Computed values

| Compound | Space group | System | Functional | Result |
|---|---|---|---|---|
| monoclinic CsTlBa2V2O8 | P21 | temperature: 300 | r2SCAN | phonon thermal conductivity along the c axis at 300 K from r2SCAN Boltzmann transport calculations 0.51 W/mK |
| tetragonal Ti2VO6 | P42/mnm | - | r²SCAN+rVV10 | volume per atom 10.1 A^3/atom |